Computed values

[r2SCAN+SOC] La5YAu4Ga2 (I4mm): V/N = 26.1 Å³ per atom
[PET-OMat-S (machine-learned potential)] rhombohedral HgSeTeZn (R3m): V/N = 30.1 Å³ per atom
[r2SCAN meta-GGA] orthorhombic beryllium cadmium oxide (BeCd2O3) (Imm2): V/N = 12.5 Å³ per atom
[MACE-MPA-0 (machine-learned potential)] cubic intermetallic ScCdNi4 (F-43m), ε_[001] = -2%, uniaxial: V/N = 13.5 Å³ per atom
[r2SCAN+rVV10] monoclinic P6SiSn2Zn3 (C2): V/N = 21.1 Å³ per atom
[GGA-PBEsol] orthorhombic BrCl3PdTl2 (Amm2): V/N = 30.3 Å³ per atom
[GGA-PBEsol] rhombohedral sodium bismuth tantalum oxide (NaBi2TaO6) (R3), (10-10) in-plane biaxial strain of +3%: V/N = 14.7 Å³ per atom
[DFT-LDA] tetragonal GeIr4Si (P4/mmm): V/N = 15.0 Å³ per atom
[r2SCAN meta-GGA] rhombohedral intermetallic BaAg2Zn (R-3m): V/N = 26.4 Å³ per atom
[mBEEF] cubic intermetallic TiV2Ru (F-43m), at p = 9 GPa: V/N = 13.2 Å³ per atom
[HSE06 hybrid DFT] tetragonal manganese zinc cobalt selenide (MnZn2CoSe4) (P-42m): V/N = 24.3 Å³ per atom
[r2SCAN meta-GGA] In3GaB2As6 (P3m1): V/N = 22.5 Å³ per atom